Calculated properties

Pd3Te2 (Ibam), (010) surface, 16.4 Å film by HSE12 (remark: doubtful: it includes the strain energy of another functional's geometry) → surface energy per unit area 0.38 J/m^2
Ba2IrO4(100) (I4/mmm), t_film = 10.0 Å by SevenNet-0 (machine-learned potential) → surface energy per unit area 0.68 J/m^2
Sc3NiGa3Ge2 (P-62m), (10-10) surface, 17.2 Å film by DFT-HSE06 (remark: doubtful: it includes the strain energy of another functional's geometry) → surface energy per unit area 1.00 J/m^2
Fe2Zr3Si4 (C2/m), (010) surface, 3.9 Å film by DFT-HSE06 (remark: doubtful: it includes the strain energy of another functional's geometry) → surface energy per unit area 2.21 J/m^2